Simulation summary

Task: estimate the PBEsol ΔSCF on r2SCAN+rVV10 geometries result for a surface Ru atom (bonded to H, 6 Al and 4 Ru; level with the adsorbate-free surface's top heavy atom; one of 2 alike) beside reacted SiH4 (split into SiH2 (on Ru) and 2 × H (on Ru)) on RuAl(110) (clean surface) (coverage 1.00 per nm²) (remark: its lab check passed, but had no case like this; other products may be lower).
Answer: Ru 3d5/2 CLS relative to the substrate component -0.02 eV